Simulation summary

According to PBE, SnSi3 [P-4m2] has a theoretical density of 3.527 g/cm^3, a mean NN distance of 2.455 Å, an a-axis lattice constant of 4.062 Å, a c lattice constant of 5.791 Å and a mean distance between the tin site and the 4 closest atoms of 2.582 Å.
At the PBE level, tetragonal CaO₆PbZr₂ [P4/mmm, tetragonal] shows a theoretical density of 6.103 g/cm^3, a mean NN distance of 2.236 Å, an a-axis lattice constant of 4.149 Å, a c lattice constant of 8.309 Å and a mean distance between the lead site and the 12 closest atoms of 2.979 Å.
According to LDA, Pb2SnRuO6 [P4/mmm] has a theoretical density of 9.832 g/cm^3, a mean NN distance of 2.122 Å, an a-axis lattice constant of 3.910 Å, a c lattice constant of 8.068 Å and a mean distance between the ruthenium site and the 6 closest atoms of 1.963 Å.
At the LDA level, rhombohedral HfO₈Si₃ [R3m, rhombohedral] shows a theoretical density of 2.773 g/cm^3, a mean NN distance of 1.632 Å, an a-axis lattice constant of 5.410 Å, a c lattice constant of 27.68 Å and a mean distance between the hafnium site and the 4 closest atoms of 1.891 Å.